Calculated properties

formula  method  remark  binding energy (positive if they attract) (between neutral defects) [eV]
Ru on Mo's site beside an adatom of H in free-standing monolayer 2H-MoS2  r2SCAN+rVV10  not checked against measurements  1.37
W-site Si paired with a neighbouring S vacancy in free-standing ML 2H-WS2  rev-vdW-DF2  not checked against measurements  1.55
O on N's site beside O on N's site in free-standing monolayer h-BN  r2SCAN+rVV10  depends on the cell's size; not checked against measurements  1.95